We ran WC on Ca₂CrPO₇ in Cm, no. 8 and found that its largest spin moment on one atom is 0.873 μB. We ran r²SCAN on PrC₃O₆H₃ in R3m, no. 160 and found that its largest spin moment on one atom is 1.835 μB. When silver-site zinc in SrAgVO₄ in P2₁/m, no. 11 (1 of 4 replaced) is calculated with MS1, the largest spin moment on one atom is 0.246 μB. We ran PBEsol+SOC on CuSiO3 in Pmma (remark: not the ground state) and found that its largest spin moment on one atom is 0.634 μB and its largest orbital moment on one atom, in size is 0.065 μB.